Crystal  Symmetry  System  Functional  Remark  Result
orthorhombic MoN (molybdenum mononitride)  Pnma  migration of the F interstitial, ∥ [010], fastest axis  RPBE + harmonic transition-state theory on rescaled r2SCAN geometries and vibrations  not checked against measurements; the small cell strains the saddle, raising its energy; most of the impurity would be trapped at vacancies, so a measured diffusivity would be lower  log10 of the diffusion coefficient in m²/s at 100 °C -29.0; log10 of the diffusion coefficient in m²/s at 400 °C -19.0; log10 of the diffusion coefficient in m²/s at 800 °C -14.3; diffusion activation energy Q (from the slope of the Arrhenius plot at 400 °C) 1.67 eV; common logarithm of the diffusion frequency factor D₀ in m²/s at 400 °C -6.5
cubic Ag (metallic silver)  Fm-3m  migration of the N interstitial  r2SCAN + harmonic transition-state theory  this method missed its lab check on diffusivities  log10 of the diffusion coefficient in m²/s at 100 °C -14.9; log10 of the diffusion coefficient in m²/s at 400 °C -11.1; log10 of the diffusion coefficient in m²/s at 800 °C -9.3; diffusion activation energy Q (from the slope of the Arrhenius plot at 400 °C) 0.64 eV; common logarithm of the diffusion frequency factor D₀ in m²/s at 400 °C -6.3
NiSi  Pnma  P migration by the interstitial mechanism, at rest P takes a site of Si and pushes that atom out, in the slowest direction, along [001]  r2SCAN + harmonic transition-state theory  not checked against measurements; the lowest interstitial has a host atom off its site, which may take a high barrier to reach; in the undisturbed crystal it would dissolve less, bind to vacancies much more strongly and perhaps move faster; one saddle of the network is mostly a move of host atoms, with an assumed prefactor; most of the impurity would be trapped at vacancies, so a measured diffusivity would be lower; reaching this path from the most stable site may cost more  log10 of the diffusion coefficient in m²/s at 100 °C -31.7; log10 of the diffusion coefficient in m²/s at 400 °C -20.5; log10 of the diffusion coefficient in m²/s at 800 °C -15.4; diffusion activation energy Q (from the slope of the Arrhenius plot at 400 °C) 1.86 eV; common logarithm of the diffusion frequency factor D₀ in m²/s at 400 °C -6.5
cubic Mo (molybdenum)  Im-3m  migration of the I interstitial  r2SCAN + harmonic transition-state theory  not checked against measurements; the small cell strains the interstitial, raising its energy; the small cell strains the saddle, raising its energy; most of the impurity would be trapped at vacancies, so a measured diffusivity would be lower  log10 of the diffusion coefficient in m²/s at 100 °C -15.3; log10 of the diffusion coefficient in m²/s at 400 °C -12.1; log10 of the diffusion coefficient in m²/s at 800 °C -10.5; diffusion activation energy Q (from the slope of the Arrhenius plot at 400 °C) 0.55 eV; common logarithm of the diffusion frequency factor D₀ in m²/s at 400 °C -8.0
an extra He atom in amorphous Ti42Si8N50  -  mean over cells, no tunneling  PBEsol + harmonic transition-state theory on rescaled r2SCAN geometries and vibrations  not checked against measurements; a cell of the glass isn't fully settled; the settled glass's own saddles weren't calculated, which makes the barrier unsure; a most stable site has a host atom moved to another place, and a lower one may have been missed; mostly host atoms move at a saddle, so the prefactor is poor; for H in metallic glasses such barriers are mostly above the measured ones; a learned potential made the glass; may be off by several orders of magnitude  log₁₀ D (D in m²/s) at 25 °C -41.8; log₁₀ D (D in m²/s) at 100 °C -34.8; log₁₀ D (D in m²/s) at 400 °C -22.5
Ni2Al3  P-3m1  Ar migration by the interstitial mechanism, in the slowest direction, along [001]  r2SCAN+rVV10 + harmonic transition-state theory on rescaled r2SCAN geometries and vibrations  not checked against measurements; one saddle of the network is mostly a move of host atoms, with an assumed prefactor; most of the impurity would be trapped at vacancies, so a measured diffusivity would be lower; reaching this path from the most stable site may cost more  log10 of the diffusion coefficient in m²/s at 100 °C -49.3; log10 of the diffusion coefficient in m²/s at 400 °C -29.7; log10 of the diffusion coefficient in m²/s at 800 °C -20.7; diffusion activation energy Q (from the slope of the Arrhenius plot at 400 °C) 3.25 eV; common logarithm of the diffusion frequency factor D₀ in m²/s at 400 °C -5.4
one additional Ar atom incorporated in an amorphous WN matrix  -  mean of per-cell values, not corrected for tunneling  r2SCAN + harmonic transition-state theory  not checked against measurements; a most stable site has a host atom moved to another place, and a lower one may have been missed; leaves out a cell with no converged saddle; for H in metallic glasses such barriers are mostly above the measured ones; a learned potential made the glass; may be off by several orders of magnitude  log₁₀ D (D in m²/s) at 25 °C -89.4; log₁₀ D (D in m²/s) at 100 °C -72.8; log₁₀ D (D in m²/s) at 400 °C -43.4
tetragonal Al3Ru2  I4/mmm  migration of the S interstitial, along [001], the slowest diffusion direction  PBEsol + harmonic transition-state theory on rescaled r2SCAN geometries and vibrations  not checked against measurements; most of the impurity would be trapped at vacancies, so a measured diffusivity would be lower  log10 of the diffusion coefficient in m²/s at 100 °C -44.9; log10 of the diffusion coefficient in m²/s at 400 °C -27.3; log10 of the diffusion coefficient in m²/s at 800 °C -19.2; diffusion activation energy Q (from the slope of the Arrhenius plot at 400 °C) 2.92 eV; common logarithm of the diffusion frequency factor D₀ in m²/s at 400 °C -5.4
tetragonal Nb4N3  I4/mmm  migration of the B interstitial, via kick-out of N by B, along [001], the slowest diffusion direction  r2SCAN + harmonic transition-state theory  not checked against measurements; a lower path may have been missed  log10 of the diffusion coefficient in m²/s at 100 °C -67.3; log10 of the diffusion coefficient in m²/s at 400 °C -39.4; log10 of the diffusion coefficient in m²/s at 800 °C -26.4; diffusion activation energy Q (from the slope of the Arrhenius plot at 400 °C) 4.64 eV; common logarithm of the diffusion frequency factor D₀ in m²/s at 400 °C -4.6
hexagonal TiB2 (titanium diboride)  P6/mmm  migration of the F interstitial, easiest diffusion direction, lying in (001)  r2SCAN + harmonic transition-state theory  not checked against measurements; most of the impurity would be trapped at vacancies, so a measured diffusivity would be lower  log10 of the diffusion coefficient in m²/s at 100 °C -22.6; log10 of the diffusion coefficient in m²/s at 400 °C -15.4; log10 of the diffusion coefficient in m²/s at 800 °C -12.0; diffusion activation energy Q (from the slope of the Arrhenius plot at 400 °C) 1.20 eV; common logarithm of the diffusion frequency factor D₀ in m²/s at 400 °C -6.3
cubic RuSi (ruthenium monosilicide)  Pm-3m  migration of the Ar interstitial, in its equilibrium configuration Ar kicks out a host Si atom and occupies its site  RPBE + harmonic transition-state theory on rescaled r2SCAN geometries and vibrations  not checked against measurements; the small cell strains the interstitial, raising its energy; the small cell strains the saddle, raising its energy; most of the impurity would be trapped at vacancies, so a measured diffusivity would be lower  log10 of the diffusion coefficient in m²/s at 100 °C -28.0; log10 of the diffusion coefficient in m²/s at 400 °C -19.0; log10 of the diffusion coefficient in m²/s at 800 °C -14.8; diffusion activation energy Q (from the slope of the Arrhenius plot at 400 °C) 1.50 eV; common logarithm of the diffusion frequency factor D₀ in m²/s at 400 °C -7.8
orthorhombic TiSi (titanium monosilicide)  Pnma  migration of the S interstitial, along [001], the slowest diffusion direction  RPBE + harmonic transition-state theory on rescaled r2SCAN geometries and vibrations  not checked against measurements; most of the impurity would be trapped at vacancies, so a measured diffusivity would be lower  log10 of the diffusion coefficient in m²/s at 100 °C -34.5; log10 of the diffusion coefficient in m²/s at 400 °C -21.8; log10 of the diffusion coefficient in m²/s at 800 °C -16.0; diffusion activation energy Q (from the slope of the Arrhenius plot at 400 °C) 2.11 eV; common logarithm of the diffusion frequency factor D₀ in m²/s at 400 °C -6.1
cubic HfN (hafnium(III) nitride)  Fm-3m  migration of the I interstitial, in its equilibrium configuration I kicks out a host N atom and occupies its site  PBEsol + harmonic transition-state theory on rescaled r2SCAN geometries and vibrations  not checked against measurements; the lowest interstitial has a host atom off its site, which may take a high barrier to reach; the small cell strains the interstitial, raising its energy; the small cell strains the saddle, raising its energy; a lower path may have been missed; most of the impurity would be trapped at vacancies, so a measured diffusivity would be lower; reaching this path from the most stable site may cost more  log10 of the diffusion coefficient in m²/s at 100 °C -54.3; log10 of the diffusion coefficient in m²/s at 400 °C -33.2; log10 of the diffusion coefficient in m²/s at 800 °C -23.4; diffusion activation energy Q (from the slope of the Arrhenius plot at 400 °C) 3.51 eV; common logarithm of the diffusion frequency factor D₀ in m²/s at 400 °C -7.0
cubic HfC (hafnium(IV) carbide)  Fm-3m  migration of the F interstitial, in its equilibrium configuration F kicks out a host C atom and occupies its site  r2SCAN + harmonic transition-state theory  not checked against measurements; most of the impurity would be trapped at vacancies, so a measured diffusivity would be lower; reaching this path from the most stable site may cost more  log10 of the diffusion coefficient in m²/s at 100 °C -45.0; log10 of the diffusion coefficient in m²/s at 400 °C -28.3; log10 of the diffusion coefficient in m²/s at 800 °C -20.7; diffusion activation energy Q (from the slope of the Arrhenius plot at 400 °C) 2.76 eV; common logarithm of the diffusion frequency factor D₀ in m²/s at 400 °C -7.7